DFT results

- Cd2HgZn3S6 (space group P3m1): OFR2 directionally averaged hole effective mass (harmonic mean) 0.426 m_0
- trigonal BaMgPd2In2 (space group P-3m1): AM05 density of states N(E) averaged over approximately E_F ± 0.2 eV 0.511 states/eV per atom
- rhombohedral ZnIn4P4S (space group R3m): DD-PBE0 calculated VBM–CBM gap 1.19 eV
- orthorhombic Ti4Ta4SiGe3 (space group Amm2), ε_biax = +2.4% in the (100) plane: r2SCAN atomic volume 17.6 Å³ per atom